First-principles data

At the Boltzmann equation in the hybrid HSE06 level, MoSc₂O₆ (P4₂/mnm) shows a share of the lattice thermal conductivity that is tunnelling between modes at 300 K by the Boltzmann equation in HSE06 of 17.52 %, a ratio of the best direction's lattice thermal conductivity to the worst's at 300 K by the Boltzmann equation in HSE06 of 1.01, a lattice thermal conductivity in its worst direction at 300 K by the Boltzmann equation in HSE06 of 5.05 W/(m K), a mean width of the phonons, as a share of their frequency, at 300 K by the Boltzmann equation in HSE06 of 5.50 % and a mean lattice thermal conductivity in HSE06 at 300 K of 5.07 W/(m K).

At the Boltzmann equation in the hybrid HSE06 level, WZrLi₂O₆ (R3) shows a share of the lattice thermal conductivity that is tunnelling between modes at 300 K by the Boltzmann equation in HSE06 of 12.38 %, a ratio of the best direction's lattice thermal conductivity to the worst's at 300 K by the Boltzmann equation in HSE06 of 1.27, a lattice thermal conductivity in its worst direction at 300 K by the Boltzmann equation in HSE06 of 3.54 W/(m K), a mean width of the phonons, as a share of their frequency, at 300 K by the Boltzmann equation in HSE06 of 3.48 %, a mean lattice thermal conductivity at 300 K by the Boltzmann equation in HSE06 of 3.86 W/(m K) and a mean lattice thermal conductivity in HSE06 at 300 K in grains of 20 nm of 2.3 W/(m K).

According to Boltzmann equation in the hybrid HSE06, Sr2Ta2O7 (Fd-3m) has a share of the lattice thermal conductivity that is tunnelling between modes at 300 K by the Boltzmann equation in HSE06 of 13.03 %, a ratio of the best direction's lattice thermal conductivity to the worst's at 300 K by the Boltzmann equation in HSE06 of 1.00, a lattice thermal conductivity in its worst direction at 300 K by the Boltzmann equation in HSE06 of 4.74 W/(m K), a mean width of the phonons, as a share of their frequency, at 300 K by the Boltzmann equation in HSE06 of 2.63 % and a mean lattice thermal conductivity in HSE06 at 300 K of 4.74 W/(m K).

At the Boltzmann equation in the hybrid HSE06 level, NaPt2Se3 (P63mc) shows a share of the lattice thermal conductivity that is tunnelling between modes at 300 K by the Boltzmann equation in HSE06 of 6.31 %, a ratio of the best direction's lattice thermal conductivity to the worst's at 300 K by the Boltzmann equation in HSE06 of 10.68, a lattice thermal conductivity in its worst direction at 300 K by the Boltzmann equation in HSE06 of 0.32 W/(m K), a mean width of the phonons, as a share of their frequency, at 300 K by the Boltzmann equation in HSE06 of 2.32 % and a mean lattice thermal conductivity in HSE06 at 300 K of 2.38 W/(m K).

At the Boltzmann equation in the hybrid HSE06 level, Ta₂Ba₂O₇ (Cmcm) shows a share of the lattice thermal conductivity that is tunnelling between modes at 300 K by the Boltzmann equation in HSE06 of 15.23 %, a mean width of the phonons, as a share of their frequency, at 300 K by the Boltzmann equation in HSE06 of 3.13 % and a mean lattice thermal conductivity in HSE06 at 300 K of 3.37 W/(m K).

According to Boltzmann equation in the hybrid HSE06, olivine-type MgCaGeO₄ has a share of the lattice thermal conductivity that is tunnelling between modes at 300 K by the Boltzmann equation in HSE06 of 6.36 %, a ratio of the best direction's lattice thermal conductivity to the worst's at 300 K by the Boltzmann equation in HSE06 of 1.54, a lattice thermal conductivity in its worst direction at 300 K by the Boltzmann equation in HSE06 of 4.53 W/(m K), a mean width of the phonons, as a share of their frequency, at 300 K by the Boltzmann equation in HSE06 of 1.84 % and a mean lattice thermal conductivity in HSE06 at 300 K of 6.01 W/(m K).

At the Boltzmann equation in the hybrid HSE06 level, Ni₅Li₃O₁₀ (P1) shows a share of the lattice thermal conductivity that is tunnelling between modes at 300 K by the Boltzmann equation in HSE06 of 7.89 % and a mean width of the phonons, as a share of their frequency, at 300 K by the Boltzmann equation in HSE06 of 2.14 %.

At the Boltzmann equation in the hybrid HSE06 level, aragonite-type LaBO₃ shows a share of the lattice thermal conductivity that is tunnelling between modes at 300 K by the Boltzmann equation in HSE06 of 10.71 %, a ratio of the best direction's lattice thermal conductivity to the worst's at 300 K by the Boltzmann equation in HSE06 of 1.02, a lattice thermal conductivity in its worst direction at 300 K by the Boltzmann equation in HSE06 of 3.13 W/(m K), a mean width of the phonons, as a share of their frequency, at 300 K by the Boltzmann equation in HSE06 of 3.07 % and a mean lattice thermal conductivity in HSE06 at 300 K of 3.16 W/(m K).

At the Boltzmann equation in the hybrid HSE06 level, AlZn₂CuSe₄ (I-42m) shows a share of the lattice thermal conductivity that is tunnelling between modes at 300 K by the Boltzmann equation in HSE06 of 1.67 %, a ratio of the best direction's lattice thermal conductivity to the worst's at 300 K by the Boltzmann equation in HSE06 of 1.09, a lattice thermal conductivity in HSE06 at 300 K in the worst direction of 7.45 W/(m K), a mean width of the phonons, as a share of their frequency, at 300 K by the Boltzmann equation in HSE06 of 1.49 % and a mean lattice thermal conductivity at 300 K by the Boltzmann equation in HSE06 of 7.68 W/(m K).

At the Boltzmann equation in the hybrid HSE06 level, Mg₂AsN₃ (Cmc2₁) shows a share of the lattice thermal conductivity that is tunnelling between modes at 300 K by the Boltzmann equation in HSE06 of 0.64 %, a ratio of the best direction's lattice thermal conductivity to the worst's at 300 K by the Boltzmann equation in HSE06 of 1.26, a lattice thermal conductivity in its worst direction at 300 K by the Boltzmann equation in HSE06 of 40.43 W/(m K), a mean width of the phonons, as a share of their frequency, at 300 K by the Boltzmann equation in HSE06 of 0.62 % and a mean lattice thermal conductivity in HSE06 at 300 K of 44.5 W/(m K).

At the Boltzmann equation in the hybrid HSE06 level, V₈O (P4₂/mnm) shows a share of the lattice thermal conductivity that is tunnelling between modes at 300 K by the Boltzmann equation in HSE06 of 1.79 % and a mean width of the phonons, as a share of their frequency, at 300 K by the Boltzmann equation in HSE06 of 0.46 %.

According to Boltzmann equation in the hybrid HSE06, ordered Mg₀.₅Zn₀.₅Se₀.₅S₀.₅ (P3m1) has a share of the lattice thermal conductivity that is tunnelling between modes at 300 K by the Boltzmann equation in HSE06 of 0.00 %, a ratio of the best direction's lattice thermal conductivity to the worst's at 300 K by the Boltzmann equation in HSE06 of 1.39, a lattice thermal conductivity in HSE06 at 300 K in the worst direction of 13.2 W/(m K), a mean width of the phonons, as a share of their frequency, at 300 K by the Boltzmann equation in HSE06 of 1.00 % and a mean lattice thermal conductivity at 300 K by the Boltzmann equation in HSE06 of 16.60 W/(m K).

According to Boltzmann equation in the hybrid HSE06, AlAgTe₂ (I-42d) has a share of the lattice thermal conductivity that is tunnelling between modes at 300 K by the Boltzmann equation in HSE06 of 3.90 %, a ratio of the best direction's lattice thermal conductivity to the worst's at 300 K by the Boltzmann equation in HSE06 of 1.07, a lattice thermal conductivity in its worst direction at 300 K by the Boltzmann equation in HSE06 of 1.90 W/(m K), a mean width of the phonons, as a share of their frequency, at 300 K by the Boltzmann equation in HSE06 of 2.22 %, a mean lattice thermal conductivity at 300 K by the Boltzmann equation in HSE06 of 1.99 W/(m K) and a mean lattice thermal conductivity in HSE06 at 300 K in grains of 20 nm of 0.657 W/(m K).

According to Boltzmann equation in the hybrid HSE06, YCuSeS (P3m1) has a share of the lattice thermal conductivity that is tunnelling between modes at 300 K by the Boltzmann equation in HSE06 of 4.93 %, a ratio of the best direction's lattice thermal conductivity to the worst's at 300 K by the Boltzmann equation in HSE06 of 1.41, a lattice thermal conductivity in its worst direction at 300 K by the Boltzmann equation in HSE06 of 2.23 W/(m K), a mean width of the phonons, as a share of their frequency, at 300 K by the Boltzmann equation in HSE06 of 4.65 % and a mean lattice thermal conductivity in HSE06 at 300 K of 2.84 W/(m K).

According to Boltzmann equation in the hybrid HSE06, Cr₃P₄O₁₄ (P-1) has a share of the lattice thermal conductivity that is tunnelling between modes at 300 K by the Boltzmann equation in HSE06 of 6.78 % and a mean width of the phonons, as a share of their frequency, at 300 K by the Boltzmann equation in HSE06 of 1.14 %.

At the Boltzmann equation in the hybrid HSE06 level, TiCuKSe₃ (P2₁/m) shows a share of the lattice thermal conductivity that is tunnelling between modes at 300 K by the Boltzmann equation in HSE06 of 12.34 %, a ratio of the best direction's lattice thermal conductivity to the worst's at 300 K by the Boltzmann equation in HSE06 of 4.39, a lattice thermal conductivity in its worst direction at 300 K by the Boltzmann equation in HSE06 of 0.61 W/(m K), a mean width of the phonons, as a share of their frequency, at 300 K by the Boltzmann equation in HSE06 of 3.96 % and a mean lattice thermal conductivity in HSE06 at 300 K of 1.7 W/(m K).

At the Boltzmann equation in the hybrid HSE06 level, ZnMg₈N₆ (P6₃/mcm) shows a share of the lattice thermal conductivity that is tunnelling between modes at 300 K by the Boltzmann equation in HSE06 of 9.41 %, a ratio of the best direction's lattice thermal conductivity to the worst's at 300 K by the Boltzmann equation in HSE06 of 1.39, a lattice thermal conductivity in its worst direction at 300 K by the Boltzmann equation in HSE06 of 6.90 W/(m K), a mean width of the phonons, as a share of their frequency, at 300 K by the Boltzmann equation in HSE06 of 2.18 % and a mean lattice thermal conductivity in HSE06 at 300 K of 7.8 W/(m K).

At the Boltzmann equation in the hybrid HSE06 level, Ti₂O₉P₂ (C2/m) shows a share of the lattice thermal conductivity that is tunnelling between modes at 300 K by the Boltzmann equation in HSE06 of 11.62 %, a ratio of the best direction's lattice thermal conductivity to the worst's at 300 K by the Boltzmann equation in HSE06 of 2.21, a lattice thermal conductivity in its worst direction at 300 K by the Boltzmann equation in HSE06 of 3.65 W/(m K), a mean width of the phonons, as a share of their frequency, at 300 K by the Boltzmann equation in HSE06 of 2.10 % and a mean lattice thermal conductivity in HSE06 at 300 K of 5.38 W/(m K).

According to Boltzmann equation in the hybrid HSE06, ordered Ge₀.₁₂₅Si₀.₈₇₅ (P-43m) has a share of the lattice thermal conductivity that is tunnelling between modes at 300 K by the Boltzmann equation in HSE06 of 0.34 %, a ratio of the best direction's lattice thermal conductivity to the worst's at 300 K by the Boltzmann equation in HSE06 of 1.00, a lattice thermal conductivity in its worst direction at 300 K by the Boltzmann equation in HSE06 of 70.88 W/(m K), a mean width of the phonons, as a share of their frequency, at 300 K by the Boltzmann equation in HSE06 of 0.30 % and a mean lattice thermal conductivity in HSE06 at 300 K of 70.88 W/(m K).

According to Boltzmann equation in the hybrid HSE06, ordered AgIn₀.₅Ga₀.₅S₂ (I-42m) has a share of the lattice thermal conductivity that is tunnelling between modes at 300 K by the Boltzmann equation in HSE06 of 5.82 %, a ratio of the best direction's lattice thermal conductivity to the worst's at 300 K by the Boltzmann equation in HSE06 of 1.25, a lattice thermal conductivity in its worst direction at 300 K by the Boltzmann equation in HSE06 of 1.68 W/(m K), a mean width of the phonons, as a share of their frequency, at 300 K by the Boltzmann equation in HSE06 of 3.23 % and a mean lattice thermal conductivity in HSE06 at 300 K of 2 W/(m K).

According to Boltzmann equation in the hybrid HSE06, InMg₂AgTe₄ (I-42m) has a share of the lattice thermal conductivity that is tunnelling between modes at 300 K by the Boltzmann equation in HSE06 of 2.16 %, a ratio of the best direction's lattice thermal conductivity to the worst's at 300 K by the Boltzmann equation in HSE06 of 1.03, a lattice thermal conductivity in HSE06 at 300 K in the worst direction of 3.15 W/(m K), a mean width of the phonons, as a share of their frequency, at 300 K by the Boltzmann equation in HSE06 of 1.46 % and a mean lattice thermal conductivity at 300 K by the Boltzmann equation in HSE06 of 3.21 W/(m K).

According to Boltzmann equation in the hybrid HSE06, VMnO₄ (Imma) has a share of the lattice thermal conductivity that is tunnelling between modes at 300 K by the Boltzmann equation in HSE06 of 6.49 % and a mean width of the phonons, as a share of their frequency, in HSE06 at 300 K of 2.8 %.

According to Boltzmann equation in the hybrid HSE06, FeCaO₂ (P-42₁m) has a share of the lattice thermal conductivity that is tunnelling between modes at 300 K by the Boltzmann equation in HSE06 of 5.28 % and a mean width of the phonons, as a share of their frequency, at 300 K by the Boltzmann equation in HSE06 of 2.70 %.

At the Boltzmann equation in the hybrid HSE06 level, VMn₂O₅ (C2/c) shows a share of the lattice thermal conductivity that is tunnelling between modes at 300 K by the Boltzmann equation in HSE06 of 25.95 % and a mean width of the phonons, as a share of their frequency, in HSE06 at 300 K of 4.8 %.